First-principles data

Crystal  Space group  System  Method  Remark  Result
β-silicon nitride  -  C-for-N substitution complexed with an O-for-N substitution, charge 0, on the N site with 3 Si at 1.73 to 1.74 Å and the N site with 3 Si at 1.73 Å, atom: O with 3 Si at 1.75 to 1.86 Å, part of the defect  r²SCAN ΔSCF  such values missed their lab check  O 1s core-level shift with respect to O_N in the +1 charge state -0.84 eV; initial-state contribution to the O 1s core-level shift relative to substitutional O on the N site in charge state +1 -0.82 eV; final-state relaxation contribution to the O 1s BE shift (reference: O on the N sublattice at charge +1) -0.02 eV
bixbyite In2O3  Ia-3  interstitial O, charge 0, atom: O with 1 O at 1.50 Å and 2 In at 2.09 to 2.16 Å, part of the defect  PBEsol ΔSCF on r²SCAN geometries  such values missed their lab check  O 1s core-level shift relative to the perfect crystal 1.55 eV